Simulation summary

[r2SCAN] a perfect crystal of fcc Rh, pulled normal to (111) at 0 K with the lateral lattice held and no shear, in its smallest cell, which allows no slip (remark: a magnetic state lies lower at the highest stress): mean lateral stress (at the highest normal stress, tension positive) = 15.8 GPa
[r²SCAN ΔSCF on r²SCAN+rVV10 geometries] (OH + H)/Si(100)-(2×1) (one pair per dimer, all OH on one side of the row), O atom (in C2HF3O2; bonded to C, and to Si of the surface) of reacted CF3COOH (inserted into a surface Si-Si bond), coverage 0.85 per nm² (remark: not checked against measurements; other products may be lower): O 1s core-level shift with respect to C-bound O in gaseous CF3COOH = -2.88 eV, O 1s binding-energy shift excluding final-state relaxation, relative to O bound to C in gaseous CF3COOH = -0.28 eV, core-hole screening part of the O 1s CLS relative to O bonded to C in an isolated CF3COOH molecule = -2.60 eV
[PBEsol ΔSCF on HSE06 geometries] SiO2 on (001) silicon (model 3), Si atom (bonded to 1 N at 1.82 Å and 3 Si at 2.37 to 2.42 Å; bonded to the added N; 2.0 Å into the Si from the interface) at a Si dangling bond (backed by three Si, a centre of the Pb family) with N in place of the Si (charge 0; 1.1 Å into the Si from the interface) in a stack (remark: atoms' shifts narrowly missed their lab check; one small model of the interface; the frozen core made Si's shifts 12% too large in test molecules): Si 2p chemical shift relative to the same atom in the absence of the defect = 0.87 eV, initial-state contribution to the Si 2p core-level shift relative to the same atom without the defect = 0.82 eV, final-state component of the Si 2p CLS vs. the same atom in the defect-free cell = 0.05 eV
[r2SCAN] substitutional Ru on the Ir site in amorphous Ir45Ta55, mean over sites (remark: this method missed its lab check; a learned potential made the glass; only 2 sites gave a value; sites were chosen for an easy hop of the host's atom): vacancy-assisted diffusion activation energy measured from the Ir self-diffusion value (difference of migration barriers, less the binding to the vacancy) = -0.06 eV
[DD-r²SCAN] m-HfO2, Cu interstitial, in its lowest form at each charge (remark: not checked against measurements): relaxation volume in charge state -1 with the Fermi level at the valence band maximum = 12.5 Å^3, V_rel (q = -1, EF = CBM) = 11.3 Å^3, linear strain dependence of the formation energy under in-plane biaxial tension on (001), defect charge -1, Fermi level pinned at the valence band edge = -199 meV/%, dE_f/dε (uniaxial stress ∥ [100], tensile ε > 0, q = -1, EF = E_VBM) = -150 meV/%
[RPBE-D3//r²SCAN+rVV10] CH4 on clean MgO(100), coverage 0.71 per nm², intact: E_ads (negative for stable adsorption) = -0.23 eV
[HSE06 on r²SCAN geometries] amorphous In-Ga-Zn oxide (In:Ga:Zn = 2:1:1), In atom (bonded to 5 O and 1 H; to 5 O without the defect; 2.28 Å from the defect) at an O vacancy holding two H (charge 0; as two H on metals; the missing O was bonded to 3 In and 1 Zn; nearest metals In at 2.0 Å, In at 2.2 Å, In at 2.3 Å, Zn at 3.1 Å and Ga at 3.6 Å) (remark: such values missed their lab check, which had only other elements; a learned potential made the glass): ¹¹⁵In nuclear quadrupole coupling constant (C_Q) = 228 MHz
[r²SCAN+rVV10] OH/4H-SiC(0001) (1 OH on every top-layer Si), surface O atom (bonded to Si, and to Si of the adsorbate; 0.1 Å above the adsorbate-free surface's top heavy atom) beside the adsorbed product of the step O-H* + SiMe3(NMe2) → O-SiMe3* + HNMe2, coverage 1.02 per nm² (remark: an idealized termination; the product may have lower forms): O-Si bond distance = 1.64 Å, O–Si bond length to the adsorbate = 1.66 Å
[r²SCAN on HSE06 geometries] alpha-Al2O3 (space group R-3c), Cu interstitial, charge +2, spin 1/2, about Ci symmetry, nucleus: O with 4 Al at 1.84 to 2.00 Å, 4.61 Å from the atom with the most spin, mean of 4 alike (remark: in a test radical the isotropic part was over 25% off the all-electron value): ¹⁷O A_iso = -1.38 MHz, electron–nuclear dipolar coupling constant T for ¹⁷O (A∥ = A_iso + 2T) = -0.75 MHz
[LC-ωPBE-D3(BJ)/SMD//B3LYP-D4] aqueous cleavage of the Si-O bond of Si(OSiH3)2(SiH3)-OSiH3 (a cluster model of silicon's native oxide) by HF2⁻, 3 further explicit waters, etchant at 1 mol/L, associative path (remark: this method missed its lab check; the change with temperature is unreliable): log10 of the reaction rate per bond in 1/s from the Eyring equation at 80 °C with 1 M etchant = 2.4
[r²SCAN ΔSCF] a-InGaZnO (In:Ga:Zn = 1:3:2), Zn atom (with a share of the trapped electrons; neighbours O at 1.93, 2.00 and 2.07 Å; nearest metal Ga at 2.33 Å; 2.52 Å from the defect) at interstitial H (charge -1; as a hydroxyl; nearest metals Ga at 2.5 Å, Zn at 2.5 Å, Ga at 2.6 Å, In at 3.0 Å and Zn at 3.4 Å) (remark: not checked against measurements; a learned potential made the glass; metals trap two of the electrons, and in HSE06 such forms are almost never as stable as charge +1; without the cell's charged background, about 0.2 eV higher per unit of positive charge): ΔBE(Zn 2p) relative to the Zn mean in the defect-free film = -0.39 eV
[HSE06-D3(BJ)//r²SCAN+rVV10] periodic bulk crystal of CuCl2 (space group C2/m), etch reaction CuCl2(s) + 2 Hdmae(g) → Cu(dmae)2(g) + 2 HCl(g) (dmae = 2-dimethylaminoethoxide) (remark: only r2SCAN+rVV10 has a lab check's verdict): overall ΔE per removed atom = 2.21 eV
[DD-RSH-CAM] B3 AlAs, Cr interstitial (remark: a lower state may be missing; a charge may not be stable; this method missed its lab check on levels): free-to-bound emission linewidth at 300 K (electron capture in charge state +2) = 0.27 eV
[r2SCAN] wurtzite AlN with Gd on 33.3% of the cation sites, stress-free, one quasi-random Al32Gd16N48 cell (remark: the same calculation in r2SCAN+rVV10 missed its lab check): kt² = 9.5 %
[r²SCAN-D4//ωB97X-D3(BJ)] gas-phase dissociative ionization e⁻ + Ru(allyl)Br → Ru(allyl) + Br⁺ + 2 e⁻ (remark: not checked against measurements): thermochemical reaction threshold ΔE(0 K) = 15.66 eV
[HSE06 on r²SCAN geometries] a-InGaZnO (In:Ga:Zn = 1:3:6), O atom (neighbours Ga at 1.88 Å (which has 4 O), Zn at 1.93 Å (4 O), Zn at 1.95 Å (4 O), In at 2.63 Å (4 O); 3.05 Å from the defect) at an O vacancy (charge +1; the missing O was bonded to 1 In and 2 Zn; nearest metals In at 2.0 Å, Zn at 2.5 Å, Zn at 2.9 Å, Zn at 2.9 Å and Zn at 3.0 Å) (remark: not checked against measurements; a learned potential made the glass; it may ionize in a larger cell; this form is never the stable one in HSE06): ¹⁷O isotropic hfcc = -67.4 MHz, smallest-magnitude principal value of the ¹⁷O hyperfine tensor = -60.2 MHz, intermediate-magnitude principal component of the oxygen-17 hyperfine interaction = -60.3 MHz, ¹⁷O HFC tensor principal value of greatest magnitude = -81.8 MHz
[harmonic transition-state theory on optB88-vdW//rev-vdW-DF2] surface reaction Al(C2H5)Cl_ads → AlCl_ads + C2H5_ads on Al3Ti(110), Al termination (remark: the same calculation in rev-vdW-DF2 missed its lab check on barriers): log10 k_fwd (s⁻¹) at 200 °C = 8.0, log10 k_fwd (s⁻¹) at 300 °C = 8.8, log10 k_fwd (s⁻¹) at 400 °C = 9.3, log10 of the reverse rate coefficient in s⁻¹ per surface site at 300 °C, for unit coverages of the reacting species = 12.2
[r²SCAN+rVV10] Mg/Ta co-substituted Pca2₁ HfO2 (Mg on 6.25% of cation sites, Ta on 12.5% of cation sites), stress-free, one quasi-random Hf26Ta4Mg2O64 cell, single domain, axis 1 the long one and 3 along the polarization as counted from fluorite: clamped-ion contribution to the piezoelectric constant e33 = 0.59 C/m², e33 − e33^(0), with e33^(0) the clamped-ion term = -2.06 C/m², C33 (clamped-ion) = 458 GPa
[rev-vdW-DF2] (101)-oriented α-cristobalite SiO2 with 4.9 × 10¹⁴ single ≡Si-OH groups per cm², ordered monolayer of the silanetriol C2H8O3Si (O-H* + R-Si(OH)3 → O-Si(OH)2R* + H2O, R = ethyl), 2.45 molecules per nm², 1 per cell (remark: not checked against measurements; the silanes aren't cross-linked): energy of reaction per attached molecule starting from the unfunctionalised substrate and the gas (negative if downhill) = -0.93 eV, ΔE_rxn per unit area (vs uncoated surface + gas, negative if exothermic) = -2.3 eV/nm²
[PBE0-D3(BJ)] gas-phase reaction B(CH2SiMe3)Cl2 → BCl2 + CH2SiMe3: reactant B-C distance to the leaving group = 1.528 Å, cumulative Wiberg-Mayer bond order of the leaving ligand to the remaining fragment = 1.10, relaxed force constant of the dissociating bond = 410 N/m, Bader charge of the leaving ligand in the reactant = -0.60 e, De to unrelaxed fragments = 513 kJ mol⁻¹
[r²SCAN+rVV10//rev-vdW-DF2] conversion of surface-bound cyclo[C(CH)CCCCHCH] to cyclo[C(C)CCCCHCH] by O adatoms, with OH* as co-product, on Ru(10-15) (remark: the same calculation in rev-vdW-DF2 missed its lab check): reaction barrier referenced to the separately adsorbed reactants = 1.67 eV
[PBEsol ΔSCF on r²SCAN+rVV10 geometries] bare Mo(110) slab, Cl atom (bonded to 3 Mo of the surface; one of 2 alike) of reacted SiCl2 (split into Si (on Mo) and 2 × Cl (on Mo)), coverage 0.89 per nm² (remark: its lab check passed, but had no case like this; other products may be lower): Cl 2p3/2 core-electron binding energy (CEBE) from EF on a scale anchored to one measured line = 199.39 eV
[RPBE//r²SCAN+rVV10] otherwise clean 1 ML Ge/Si(001)-(2×1), reaction PH* → P* + H* (decomposition of an adsorbed fragment; the group's H moves to a surface Ge atom that is bonded to its site) bridging neighbouring atoms of two dimers in one row (Ge and Ge), 2.36 nm² cell (remark: not checked against measurements; the surface rearranged as it relaxed): ΔE to the best-site product found = -0.71 eV
[PBEsol] non-crystalline PdSi, melt-quenched (remark: a learned potential made the glass): separation of the closest pair of Pd atoms = 2.66 Å, minimum Pd–Si pair distance r_min = 2.32 Å, separation of the closest pair of Si atoms = 2.30 Å
[PBEsol] CoSi (space group P213), vacant Si site (remark: the same calculation in r2SCAN missed its lab check on diffusion in compounds): activation energy for migration = 1.02 eV, activation energy for diffusion (formation + migration), stoichiometric crystal at 300 °C = 2.93 eV
[LAK on r²SCAN geometries] heavily doped InGaZnO4 (R3m) in which 1.4×10²¹ antimony atoms per cm³ replace 11.1% of the gallium atoms, crystal with Ga and Zn in separate layers, periodic array of neutral dopants, at the undoped r2SCAN lattice, no spin-orbit coupling (remark: not checked against measurements): computed average position of the impurity-derived gap band with respect to the valence band top = 1.74 eV, computed lower edge of the in-gap impurity band relative to the VBM = 1.22 eV, computed top of the impurity band in the band gap, measured from the valence band maximum = 1.87 eV, electron occupancy of the impurity band in the bandgap = 100 %, projection of the in-gap impurity band onto the Sb atom = 31 %, contribution from the neighbours of Sb to the impurity band in the band gap = 46 %
[r²SCAN+rVV10] polar Pca2₁ phase of ZrO2 with 6.25 cat.% Mg and compensating vacancies on 3.12% of O sites, (001) film at +2% biaxial strain, one quasi-random Zr30Mg2O62 cell: density (ρ) = 5.633 g/cm³, effective infrared-active mode frequency = 261 cm⁻¹
[PBEsol ΔSCF on r²SCAN+rVV10 geometries] clean (001)-oriented C54 TiSi2 surface, Mg atom (bonded to 7 C, and to 2 Si and Ti of the surface) of intact adsorbed MgCp2, coverage 0.64 per nm² (remark: not checked against measurements; the thin slab distorts; the surface is metastable, as it has a lower form; partly dissociated, with a bond stretched by over 18%): core-level Mg 2p3/2 binding-energy shift (relative to Mg bonded to 10 C in gaseous MgCp2, after adding the adsorbate-free surface's work function) = -2.02 eV
[r²SCAN+rVV10 on r²SCAN geometries] single interstitial K atom in a-Si2N2O, Fermi level at mid-gap (remark: not checked against measurements; a learned potential made the glass; the guest binds to a flaw of the glass in some cells): ground-state charge state = 1 e
[scalar-relativistic r²SCAN] isolated neutral C–F diatomic system, lowest electronic state found, classical scattering by the repulsive part of the potential, C striking F at rest, by laboratory energy (remark: not checked against measurements): nuclear stopping cross section at 163 eV = 90.8 eV Å², nuclear stopping cross section at 490 eV = 153 eV Å², nuclear stopping cross section at 1632 eV = 200 eV Å², nuclear stopping cross section at 4897 eV = 198 eV Å²
[ωB97M-V//ωB97X-D3(BJ)] the gas-phase dissociative ionization e⁻ + tBuBr → CH3CBr(CH2)CH3 + H⁺ + 2 e⁻, parent molecule: tert-butyl bromide: thermochemical reaction threshold ΔE(0 K) = 17.68 eV
[HSE06 on r²SCAN geometries] a-InGaZnO (In:Ga:Zn = 1:2:1), O atom (bonded to 1 Ga and 3 Zn; 2.86 Å from the defect) at an O vacancy (charge +2; the missing O was bonded to 1 In, 1 Ga and 1 Zn; nearest metals Zn at 2.1 Å, Ga at 2.7 Å, In at 2.9 Å, Zn at 3.4 Å and Ga at 3.5 Å) (remark: such values missed their lab check; a learned potential made the glass; includes a lasting rearrangement of the glass; the sign means little, as η is near 1): ¹⁷O NMR quadrupolar coupling parameter C_Q = 0.97 MHz